orthorhombic Y₂GaTe (Cmcm) was studied in HSE06, where its calculated E_gap equals 0.00 eV.
Within r2SCAN, Cu3GeO4 (Pmn21) is found to have a shear modulus G of 26 GPa and an E-modulus of 71 GPa.
Within r2SCAN, a (100)-oriented surface of tetragonal ordered PbZr₀.₅Ti₀.₅O₃ (I4mm) is found to have a surface energy σ of 0.99 J/m2.
Within r2SCAN, tetragonal MnCo₈ (I4/mmm) is found to have an elongation of the equilibrium crystal shape of 1.06, a Wulff shape flatness of 1, a surface area fraction of the dominant form on the equilibrium crystal shape of 33 %, a mean specific surface energy of the Wulff polyhedron of 2.45 J/m2, a 5 nm particle formation energy of 0.207 eV per atom and a degree of sphericity of the equilibrium crystal habit of 0.96.
monoclinic MgCoP₄O₁₂ (C2/c) was studied in r²SCAN+U, where its largest atom-resolved magnetic moment equals 2.63 Bohr magnetons, its μ_0M_s equals 0.00 T and its FM stabilisation energy against the most favourable competing order equals -2 meV per magnetic atom.
Within HSE06, CaFeSi2O6 (C2/c) is found to have a largest atom-resolved magnetic moment of 3.49 Bohr magnetons, a μ_0M_s of 0.00 T and a FM stabilisation energy against the most favourable competing order of -2 meV per magnetic atom.
Interstitial Cl in La2MgRuO6 (R-3) was studied in r2SCAN, where its change in cell volume induced by one extra chlorine atom equals 26.5 Å³ and its ΔM_tot of the cell on adding one Cl atom equals -1 Bohr magnetons.
monoclinic Tm₅Te₈ (C2/m) was studied in r²SCAN+rVV10, where its ρ equals 7.00 g/cc, its energy relative to competing phases equals 63 meV per atom and its N(EF) equals 0.37 per eV per atom.
A chromium-for-tin substitution (Cr_{Sn}) in orthorhombic MgSnAsP (I2₁2₁2₁) was studied in the study of a defect (r²SCAN+rVV10, against HSE06's band edges), where its defect formation energy E_f (EF at midgap, most favorable chemical potentials) equals 1.98 eV.
YSiO (P4/nmm) was studied in PBEsol, where its magnetization M equals 0.00 μ_B/atom.
Within the study of adsorption in HSE06 (starting from r²SCAN's structures), a (102̄)-oriented surface of monoclinic Na₅GeAs₃ (P2₁/c) is found to have a HSE06 ΔE_ads(S) of -0.81 eV.
Ti5SiSb2 (I4/mcm) was studied in r²SCAN+rVV10, where its heat of formation equals -0.72 eV per atom.
Within HSE06, rhombohedral Zn₈Sc₁₅RhO₃₂ (R3̄m) is found to have a ρ of 4.55 g/cc and an energy relative to competing phases of 29 meV per atom.
monoclinic TlGa₁₅Ge₈S₈ (C2) was studied in r²SCANh, where its calculated E_gap equals 1.54 eV.
BeCdSn2P4 (I-4) was studied in HSE06, where its calculated direct band gap equals 1.59 eV.
monoclinic Y₄Co₄Ga (C2/m) was studied in r2SCAN, where its calculated E_gap equals 0.00 eV.